Computed values

Zn2Sc3In5Sn2O18 (space group P3) by r²SCAN → tensile modulus 199 GPa
hexagonal In4Nb3O6 (space group P-6m2, hexagonal) by r2SCAN+rVV10 → tensile modulus 155 GPa
tetragonal Ag5Cd4CuIn10Li4S24 (space group P-4, tetragonal) by r2SCAN+rVV10 → tensile modulus 44 GPa
triclinic ordered Zn2In1.5Ga1.5As3Te2 (space group P1, triclinic) by r2SCAN+rVV10 → tensile modulus 80 GPa